Simulation summary

tetragonal Li1 Nb2 O12 Sr4 Ta1 (I4/mmm) | hybrid DFT (HSE06) (remark: doubtful: the cell and its end members may not have kept one structure) | ΔE$_{mix}$ vs. Im$\bar{3}$m LiSr$_{4}$Ta$_{3}$O$_{12}$ and Im$\bar{3}$m LiSr$_{4}$Nb$_{3}$O$_{12}$ -0.251 meV/atom